gaseous Zn(tBu)2, name: bis(tert-butyl)zinc; B2GP-PLYP-D3(BJ)//ωB97X-D3(BJ); VIE 7.73 eV